First-principles data

ωB97M-V/SMD//B3LYP-D4 predicts that the aqueous cleavage of the Si-Ge bond of SiH-Ge at a corner of a ten-atom cage cut from silicon and capped with H, as on a (111) face, with Si elsewhere (a cluster model of SiGe) by water (3 additional explicit water molecules, pure water, associative mechanism) (remark: this method missed its lab check; rough, as its top isn't a saddle; ωB97M-V's barriers for Ge and SiGe are far above those from measured etch rates) has a Gibbs energy barrier at 25 °C (largest rise from the reactants or any minimum reached first) of 115.8 kJ/mol and a log10 of the Eyring rate per bond in s⁻¹ (25 °C, in pure water) of -7.5. r2SCAN-D4/SMD//B3LYP-D4 gives the aqueous-phase Si-C oxidation of Si(OH)F$_2$-CH$_2$SiH$_3$ (cluster model of either SiC or SiCO) by HO$_2$⁻ (with 3 extra water molecules treated explicitly, 1 mol L⁻¹ etchant, oxidation via a multistep mechanism) (remark: this method missed its lab check; B3LYP-D4 and ωB97M-V disagree, so the saddle may be misplaced) a Gibbs energy barrier at 25 °C (largest rise from the reactants or any minimum reached first, even off the path) of 57.0 kJ/mol and a log10 of the Eyring rate per bond in s⁻¹ (25 °C, 1 mol/L of etchant) of 2.8. LC-ωPBE-D3(BJ)/SMD//B3LYP-D4 gives the oxidation of the Ge–Si bond in Ge(SiH$_3$)$_2$(OH)-SiH$_3$ (a cluster model of SiGe) by aqueous H$_2$O$_2$ in the presence of HF (stepwise oxidation mechanism, with 3 additional explicit waters, etchant as a preformed complex at 1 M) (remark: this method missed its lab check; ωB97M-V's barriers for Ge and SiGe are far above those from measured etch rates) a Gibbs energy barrier at 25 °C (largest rise from the reactants or any minimum reached first) of 118.1 kJ/mol and a log10 of the Eyring rate per bond in s⁻¹ (25 °C, 1 mol/L of preassociated etchant) of -7.9. PBE0-D3(BJ)/SMD//B3LYP-D4 gives solution-phase oxidation of the Si-Si linkage of Si(OH)$_3$-Si(SiH$_3$)(GeH$_3$)$_2$ (a molecular cluster representing SiGe) by CH3C(O)OOH in water (with 3 extra water molecules treated explicitly, 1 mol L⁻¹ etchant, oxidation via a multistep mechanism) (remark: this method missed its lab check) a Gibbs energy barrier at 25 °C (largest rise from the reactants or any minimum reached first) of 74.9 kJ/mol and a log10 of the Eyring rate per bond in s⁻¹ (25 °C, 1 mol/L of etchant) of -0.3. ωB97M-V/SMD//B3LYP-D4 gives the reaction of H$_3$PO$_4$ and H$_3$O⁺ with Si(OH)$_2$-O in the Si(OH)$_2$O(SiH$_2$O)$_4$ ring (cluster model of SiO$_2$) in aqueous solution, breaking the Si-O bond (1 M pre-complexed etchant, +3 explicit H2O, associative route, alternative to the lowest route found) (remark: this method missed its lab check; the vibrations don't confirm a saddle) a Gibbs energy barrier at 25 °C (largest rise from the reactants or any minimum reached first) of 78.5 kJ/mol. ωB97M-V/SMD//B3LYP-D4 predicts that the aqueous cleavage of the Si-O bond of SiF-O at a corner of the prism Si6O9, on the edge between its two triangles, whose other corners bear H (a cluster model of SiO2) by water (helped by H3PO4) (3 further explicit waters, etchant at 1 mol/L, associative path) (remark: this method missed its lab check) has a Gibbs energy barrier at 25 °C (largest rise from the reactants or any minimum reached first) of 71.6 kJ/mol, a log10 of the Eyring rate per bond in s⁻¹ (25 °C, 1 mol/L of etchant) of 0.3 and a log10 of the second-order Eyring rate constant per bond in L mol⁻¹ s⁻¹ (25 °C, dilute limit) of 0.3. ωB97M-V/SMD//B3LYP-D4 gives the aqueous cleavage of the Si-O bond of Si(OH)3-OH by water (helped by NH4⁺) (1 M etchant, 3 more waters treated explicitly, associative channel) (remark: this method missed its lab check) a Gibbs energy barrier at 25 °C (largest rise from the reactants or any minimum reached first) of 91.1 kJ/mol, a log10 of the Eyring rate per bond in s⁻¹ (25 °C, 1 mol/L of etchant) of -3.2 and a log10 of the second-order Eyring rate constant per bond in L mol⁻¹ s⁻¹ (25 °C, dilute limit) of -3.2. PBE0-D3(BJ)/SMD//B3LYP-D4 gives the B(OH)$_2$-OSi(OH)$_3$ + H$_3$PO$_4$ + H$_3$O⁺ reaction in water (B-O cleavage, borosilicate glass cluster model) (extra explicit H2O: 3, etchant: 1 mol/L, preassociated, mechanism: associative) (remark: this method missed its lab check) a Gibbs energy barrier at 25 °C (largest rise from the reactants or any minimum reached first) of 58.5 kJ/mol and a log10 of the Eyring rate per bond in s⁻¹ (25 °C, 1 mol/L of preassociated etchant) of 2.5. DLPNO-CCSD(T)/CBS//B3LYP-D4 plus ωB97M-V/SMD solvation gives the SiF$_3$-NHSiH$_3$ + HF reaction in water (Si–N bond breaking, silicon nitride cluster model) (1 M etchant, 2 more waters treated explicitly, associative channel) (remark: this method missed its lab check; rough, as its top isn't a saddle; ωB97M-V's Si-N barriers are far below those from measured etch rates) a Gibbs energy barrier at 25 °C (largest rise from the reactants or any minimum reached first) of 43.7 kJ/mol and a log10 of the Eyring rate per bond in s⁻¹ (25 °C, 1 mol/L of etchant) of 5.1. PBE0-D3(BJ)/SMD//B3LYP-D4 gives the aqueous cleavage of the Si-Si bond of Si(OH)-Si at a corner of a ten-atom cage cut from silicon and capped with H, as on a (111) face (a cluster model of silicon) by HF with H3O⁺ (extra explicit H2O: 3, etchant: 1 mol/L, preassociated, mechanism: associative) (remark: this method missed its lab check; a lower path may exist) a Gibbs energy barrier at 25 °C (largest rise from the reactants or any minimum reached first) of 115.8 kJ/mol and a log10 of the Eyring rate per bond in s⁻¹ (25 °C, 1 mol/L of preassociated etchant) of -7.5. PBE0-D3(BJ)/SMD//B3LYP-D4 gives the reaction in which HF cleaves the B–O bond of the borosilicate glass model fragment B(OH)$_2$-OSi(OH)$_3$ in an aqueous medium (1 M etchant, 4 more waters treated explicitly, associative channel, distinct from the lowest-lying path found) (remark: this method missed its lab check) a Gibbs energy barrier at 25 °C (largest rise from the reactants or any minimum reached first) of 48.2 kJ/mol. ωB97M-V/SMD//B3LYP-D4 gives the aqueous oxidation of the Si-Si bond of Si(OH)3-SiH2PH2 (a cluster model of phosphorus-doped silicon) by H2O2 (3 further explicit waters, etchant at 1 mol/L, multistep oxidation) (remark: this method missed its lab check) a Gibbs energy barrier at 25 °C (largest rise from the reactants or any minimum reached first) of 104.6 kJ/mol, a log10 of the Eyring rate per bond in s⁻¹ (25 °C, 1 mol/L of etchant) of -5.5 and a log10 of the second-order Eyring rate constant per bond in L mol⁻¹ s⁻¹ (25 °C, dilute limit) of -5.5.